DFT results

Compound & Symmetry & System & Functional & Remark & Result & expt. \\
\hline
Ba$_{3}$SrTa$_{2}$O$_{9}$ & P6$_{3}$/m & hole carriers & r2SCAN with spin–orbit coupling & The holes are so heavy that they may hop rather than move in bands, which the calculation assumes & maximum power factor divided by relaxation time at 300 K 7.8 ×10¹⁰ W/(m K² s); maximum power factor divided by relaxation time at 600 K 7.7 ×10¹⁰ W/(m K² s); maximum power factor divided by relaxation time at 900 K 7.8 ×10¹⁰ W/(m K² s) & - \\
Ba$_{2}$La$_{2}$Mn$_{4}$O$_{11}$ & Cmmm & at T = 300 K & r2SCAN+U & - & cubic-to-harmonic force ratio in percent at classical thermal displacements 16; percentage share of four-phonon interactions in the scattering of heat-conducting phonons 6; coherence contribution to lattice thermal conductivity in percent 12 & - \\
Sr3Al3Ge2SbO14 & P321 & - & DFT-r2SCAN & signs depend on the cell's orientation & lattice-mediated part of the Pockels coefficient r$_{11}$ 0.72 pm/V; lattice-mediated part of the Pockels coefficient r$_{41}$ 0.20 pm/V & - \\
CdVO$_{3}$ & Pnma & - & r2SCAN+U & - & vibrational Helmholtz free energy at 50 K 65 meV/atom; vibrational Helmholtz free energy at 100 K 63 meV/atom; vibrational Helmholtz free energy at 200 K 53 meV/atom; vibrational Helmholtz free energy at 298 K 34 meV/atom; vibrational Helmholtz free energy at 600 K -58 meV/atom; vibrational Helmholtz free energy at 1000 K -235 meV/atom & - \\
Rb2PO3F & Pnma & holes & r2SCAN with spin–orbit coupling & The holes are so heavy that they may hop rather than move in bands, which the calculation assumes & absolute Seebeck coefficient S(T = 900 K) at doping level N = 1e+18 cm⁻³ 794 uV/K; absolute Seebeck coefficient S(T = 900 K) at doping level N = 1e+19 cm⁻³ 596 uV/K; absolute Seebeck coefficient S(T = 900 K) at doping level N = 1e+20 cm⁻³ 397 uV/K; absolute Seebeck coefficient S(T = 900 K) at doping level N = 1e+21 cm⁻³ 195 uV/K & - \\
BaAl$_{2}$GeS$_{6}$ & P1 & conduction electrons & r2SCAN with spin–orbit coupling & - & absolute Seebeck coefficient S(T = 600 K) at doping level N = 1e+18 cm⁻³ -723 uV/K; absolute Seebeck coefficient S(T = 600 K) at doping level N = 1e+19 cm⁻³ -525 uV/K; absolute Seebeck coefficient S(T = 600 K) at doping level N = 1e+20 cm⁻³ -328 uV/K; absolute Seebeck coefficient S(T = 600 K) at doping level N = 1e+21 cm⁻³ -138 uV/K & - \\
Sr3Ir4Sn4 & I-43m & - & PBEsol with spin–orbit coupling & - & SC transition temperature (mu star = 0.10) 3.4 K; SC transition temperature (mu star = 0.16) 1.6 K & - \\
BaMgO$_{2}$ & P3$_{1}$21 & conduction electrons & HSE06 with spin–orbit coupling & - & absolute Seebeck coefficient S(T = 300 K) at doping level N = 1e+18 cm⁻³ -388 uV/K; absolute Seebeck coefficient S(T = 300 K) at doping level N = 1e+19 cm⁻³ -199 uV/K; absolute Seebeck coefficient S(T = 300 K) at doping level N = 1e+20 cm⁻³ -62 uV/K & - \\
titanium tin carbide MAX phase & - & - & PBEsol with spin–orbit coupling & - & SC transition temperature (mu star = 0.10) 0.00 K; SC transition temperature (mu star = 0.16) 0.00 K & - \\
TiCuSn & P6$_{3}$mc & - & DFT-r2SCAN & - & vibrational Helmholtz free energy at 50 K 29 meV/atom; vibrational Helmholtz free energy at 100 K 25 meV/atom; vibrational Helmholtz free energy at 200 K 6 meV/atom; vibrational Helmholtz free energy at 298 K -25 meV/atom; vibrational Helmholtz free energy at 600 K -162 meV/atom; vibrational Helmholtz free energy at 1000 K -402 meV/atom & - \\
Cs$_{2}$Gd$_{6}$N$_{2}$Te$_{7}$ & C2/m & - & r2SCAN+rVV10 & - & u$_{rms}$(Cs) along a at 298 K 0.171 angstrom; u$_{rms}$(Cs) along b at 298 K 0.151 angstrom; rms vibrational amplitude of cesium in the c direction at 298 K 0.159 angstrom; u$_{rms}$(Gd) along a at 298 K 0.099 angstrom; u$_{rms}$(Gd) along b at 298 K 0.096 angstrom; rms vibrational amplitude of gadolinium in the c direction at 298 K 0.094 angstrom & - \\
Li$_{2}$SnS$_{3}$ & C2/c & - & DFT-r2SCAN & - & theoretical energy gap 1.81 eV & band gap = 2.38 eV (monoclinic) \\
Ca$_{4}$Sb$_{2}$S & I$\bar{4}$2d & - & r2SCAN with spin–orbit coupling & - & equilibrium electron-hole pair density of the undoped crystal at 900 K 4e+16 cm^-3 & - \\
Cu(O$_{2}$)F & C222$_{1}$ & at T = 600 K & r2SCAN+rVV10 & - & lattice thermal conductivity along the a axis within a single 100 nm grain 6.5 W/mK; κ$_{L}$ ∥ b (within one 100 nm grain) 1.2 W/mK; intragrain lattice thermal conductivity along c for a grain size of 100 nm 3.5 W/mK & - \\
Ba$_{2}$CrNbO$_{6}$ & P6$_{3}$/mmc & - & r2SCAN+U & - & α$_{a}$ (300 K) 10.1 ppm/°C; linear thermal expansion coefficient α$_{b}$ at 300 K 10.1 ppm/°C; axial thermal expansivity α$_{c}$ at 300 K 7.9 ppm/°C & - \\
YAlCO & P63mc & - & DFT-r2SCAN & - & largest linear electro-optic coefficient 8.44 pm/V; maximum electro-optic figure of merit n³r 111 pm/V; max. EO figure of merit n³r/ε$_{r}$ (ε$_{r}$ parallel to the field) 7.58 pm/V & - \\
Cd5TeS4 & R3m & - & r2SCAN with spin–orbit coupling & The undoped crystal's own electrons and holes change the coefficient by 10 μV/K or more up to 10¹⁹ per cm³ at 300 K, up to 10¹⁹ at 600 K and up to 10²⁰ at 900 K, and the second set's often at heavier doping and lower temperature too. Those values, of which some even have their sign reversed, hang on the gap, and on giving electrons and holes the same relaxation time. r2SCAN can close a real gap. HSE06 gives these bands a gap of 0.31 eV & σ$_{aa}$/τ at zero doping and T = 300 K 0.77 ×10¹⁸ per Ω m s; σ$_{aa}$/τ at zero doping and T = 600 K 1.9 ×10¹⁸ per Ω m s; σ$_{aa}$/τ at zero doping and T = 900 K 3.2 ×10¹⁸ per Ω m s; undoped conductivity σ along lattice vector c divided by scattering time τ at 300 K 0.39 ×10¹⁸ per Ω m s; undoped conductivity σ along lattice vector c divided by scattering time τ at 600 K 1.1 ×10¹⁸ per Ω m s; undoped conductivity σ along lattice vector c divided by scattering time τ at 900 K 1.9 ×10¹⁸ per Ω m s & - \\
La$_{2}$CoAlO$_{6}$ & R$\bar{3}$ & - & DFT-HSE06 & - & high-frequency dielectric constant 4.80; refractive index n 2.19; birefringence δ 0.019; below-bandgap Fresnel reflectance 0.139; α$_{e}$ 14.6 Å³ per formula unit & - \\
farringtonite magnesium phosphate & P2$_{1}$/c & - & DFT-r2SCAN & - & u$_{rms}$(Mg) along a at 298 K 0.079 angstrom; u$_{rms}$(Mg) along b at 298 K 0.074 angstrom; rms vibrational amplitude of magnesium in the c direction at 298 K 0.082 angstrom; u$_{rms}$(P) along a at 298 K 0.064 angstrom; u$_{rms}$(P) along b at 298 K 0.067 angstrom; rms vibrational amplitude of phosphorus in the c direction at 298 K 0.071 angstrom & - \\
Al$_{2}$CS & P$\bar{4}$m2 & conduction electrons & r2SCAN with spin–orbit coupling & The undoped crystal's own electrons and holes change the coefficient by 10 μV/K or more up to 10¹⁸ per cm³ at 900 K, and the second set's often at heavier doping and lower temperature too. Those values hang on the gap, and on giving electrons and holes the same relaxation time. r2SCAN usually makes a gap too narrow. HSE06 gives these bands a gap of 1.18 eV & absolute Seebeck coefficient S(T = 300 K) at doping level N = 1e+18 cm⁻³ -329 uV/K; absolute Seebeck coefficient S(T = 300 K) at doping level N = 1e+19 cm⁻³ -148 uV/K; absolute Seebeck coefficient S(T = 300 K) at doping level N = 1e+20 cm⁻³ -40 uV/K & - \\
RhSbS$_{3}$ & Pnma & at T = 600 K & DFT-r2SCAN & - & cubic-to-harmonic force ratio in percent at classical thermal displacements 22; percentage share of four-phonon interactions in the scattering of heat-conducting phonons 14; coherence contribution to lattice thermal conductivity in percent 8 & - \\
Na$_{5}$Er$_{4}$Si$_{4}$O$_{16}$F & I$\bar{4}$ & - & DFT-r2SCAN & - & peak center of the strongest Raman line 865 cm-1; area % of the strongest Raman peak 29; absolute Raman efficiency of the dominant peak 29 ×10⁻⁹ per cm per sr; total Raman scattering efficiency S 100 ×10⁻⁹ per cm per sr; average high-frequency dielectric constant ε$_{∞}$ 2.95 & - \\
LaTa3O9 & Pnma & holes & r2SCAN with spin–orbit coupling & - & maximum power factor divided by relaxation time at 300 K 6.9 ×10¹⁰ W/(m K² s); maximum power factor divided by relaxation time at 600 K 16 ×10¹⁰ W/(m K² s); maximum power factor divided by relaxation time at 900 K 20 ×10¹⁰ W/(m K² s) & - \\
HfRh3Zn2 & P-3m1 & - & PBEsol with spin–orbit coupling & - & electrical resistivity along the a axis at 300 K 10 μΩ-cm; electrical resistivity along the c axis at 300 K 14 μΩ-cm & - \\
PrHg & Pm-3m & - & DFT-r2SCAN & - & mean onsite force constant of the praseodymium atoms 62 N/m; mean onsite force constant of the mercury atoms 37 N/m & - \\
LaZr2F11 & Ibam & - & DFT-r2SCAN & - & percent change in lattice parameter a per 1% change in volume 0.20; percentage b-axis strain at 1% volumetric strain 0.16; Δc/c (%) per 1% ΔV/V 0.64 & - \\
Cs$_{2}$NaAgF$_{6}$ & Fm$\bar{3}$m & - & DFT-r2SCAN & - & frequency of the highest phonon mode 453 cm-1; highest zone-centre LO frequency 444 cm-1; mean phonon frequency 192 cm-1; first-moment Debye temperature 367 K; largest phonon band gap 108 cm-1; energy of zero-point lattice vibrations 35.6 meV/atom & - \\
BiCuSe$_{2}$ & Pnma & - & r2SCAN with spin–orbit coupling & The undoped crystal's own electrons and holes change the coefficient by 10 μV/K or more up to 10¹⁹ per cm³ at 600 K and up to 10²⁰ at 900 K, and the second set's often at heavier doping and lower temperature too. Those values, of which some even have their sign reversed, hang on the gap, and on giving electrons and holes the same relaxation time. r2SCAN usually makes a gap too narrow. HSE06 gives these bands a gap of 0.75 eV & intrinsic thermopower at 300 K -382 uV/K; intrinsic thermopower at 600 K -212 uV/K; intrinsic thermopower at 900 K -137 uV/K & - \\
phosphonium bromide (PH$_{4}$Br) & P4/nmm & - & r2SCAN+rVV10 & - & one-dimensional rms displacement of P atoms at 0 K 0.068 angstrom; one-dimensional rms displacement of H atoms at 0 K 0.154 angstrom; one-dimensional rms displacement of Br atoms at 0 K 0.055 angstrom & - \\
monoclinic silver(II) oxide & - & hole carriers & r2SCAN with spin–orbit coupling & The undoped crystal's own electrons and holes change the coefficient by 10 μV/K or more up to 10¹⁹ per cm³ at 300 K, up to 10²⁰ at 600 K and up to 10²¹ at 900 K, and the second set's often at heavier doping and lower temperature too. Those values, of which some even have their sign reversed, hang on the gap, and on giving electrons and holes the same relaxation time. r2SCAN usually makes a gap too narrow. HSE06 gives these bands a gap of 0.84 eV & absolute Seebeck coefficient S(T = 900 K) at doping level N = 1e+18 cm⁻³ -64 uV/K; absolute Seebeck coefficient S(T = 900 K) at doping level N = 1e+19 cm⁻³ -60 uV/K; absolute Seebeck coefficient S(T = 900 K) at doping level N = 1e+20 cm⁻³ -15 uV/K; absolute Seebeck coefficient S(T = 900 K) at doping level N = 1e+21 cm⁻³ 168 uV/K & - \\
YScN$_{2}$ & R$\bar{3}$m & hole carriers & r2SCAN with spin–orbit coupling & The undoped crystal's own electrons and holes change the coefficient by 10 μV/K or more up to 10¹⁹ per cm³ at 600 K and up to 10¹⁹ at 900 K, and the second set's often at heavier doping and lower temperature too. Those values, of which some even have their sign reversed, hang on the gap, and on giving electrons and holes the same relaxation time. r2SCAN usually makes a gap too narrow. HSE06 gives these bands a gap of 0.94 eV & absolute Seebeck coefficient S(T = 600 K) at doping level N = 1e+18 cm⁻³ 52 uV/K; absolute Seebeck coefficient S(T = 600 K) at doping level N = 1e+19 cm⁻³ 380 uV/K; absolute Seebeck coefficient S(T = 600 K) at doping level N = 1e+20 cm⁻³ 217 uV/K; absolute Seebeck coefficient S(T = 600 K) at doping level N = 1e+21 cm⁻³ 76 uV/K & - \\
h-ZrRuP & P-62m & - & DFT-r2SCAN & - & mean linear CTE at 300 K 8.4 ppm/°C; average linear CTE (300–1000 K) 9.0 ppm/°C; coefficient of thermal expansion at 300 K in the full quasiharmonic approximation 8.9 ppm/°C; thermodynamic Gruneisen parameter (300 K) 2.21; (∂P/∂T)_V at 300 K 5.5 MPa/K; ΔV$_{ZP}$/V$_{static}$ 0.40 % of volume & - \\